DFT results

interstitial H near the a-Al2O3/a-SiO2 interface, depth of 3.0 Å in amorphous Al2O3 from interface 1, 1 O neighbor(s) in charge state +1, 2 Al neighbor(s) in charge state -1
functional: TASK
remark: one site in one model; a metastable level in HSE06; includes a wider rearrangement of the stack; the H stays a proton, with its electrons on the stack's own atoms; the same calculation in HSE06 missed its lab check
(0/-1) charge transition level above the a-Al2O3 VBM: 2.12 eV

As vacancy near the Al2O3/In-terminated InAs(001) interface, 8.2 Å into the InAs from interface 2, the lower cation-terminated (001) face of InAs against Al2O3, at a site bonded to 4 In
functional: HSE06
remark: one site in one model; one charge is only metastable; this method missed its lab check
(+3/+1) charge transition level above the a-Al2O3 VBM: 1.79 eV
(+3/+1) charge transition level below the CBM of amorphous Al2O3: 3.65 eV
thermodynamic charge transition level ε(+2/+1) referenced to the InAs valence band maximum: -0.30 eV
trap level (+2/+1) below EC of InAs: 0.55 eV
(+2/+1) charge transition level above the a-Al2O3 VBM: 1.49 eV
(+2/+1) charge transition level below the CBM of amorphous Al2O3: 3.95 eV

In on the P site near the interface of Al2O3 on In-terminated InP(001), 4.7 Å into the InP from interface 2, the lower cation-terminated (001) face of InP against Al2O3, at a site bonded to 4 In
functional: HSE06
remark: one site in one model; a metastable level; this method missed its lab check
(+1/0) charge transition level above the a-Al2O3 VBM: 1.78 eV
(+1/0) charge transition level below the CBM of amorphous Al2O3: 3.66 eV